Simulation summary

r²SCAN predicts that the Σ41 (540)[001] symmetric tilt grain boundary in diamond-cubic Si (remark: may depend on the cell's size) has a d_min(Si-Si) of 2.28 Å.